Simulation summary

Formula & Symmetry & Method & Computed VBM–CBM gap [eV] \\
\hline
CsInO₂ & #166 & HSE06 & 3.60 \\